crystal, system, method, Bader charge of Ni (ground state) [e], "Bader charge of Ni (with the core hole, counting its charge) [e]"
pristine NiAl(110), "surface Ni atom (bonded to 6 Al and 4 Ni, and to Zr of the adsorbate; 0.2 Å below the adsorbate-free surface's top heavy atom) beside intact adsorbed ZrCl4, coverage 1.08 per nm²", r2SCAN on r2SCAN+rVV10 geometries, -2.15, -1.48